## beta-ZrSi (Cmcm)
PET-OMAD-S (machine-learned potential) results
incompressibility: 133 GPa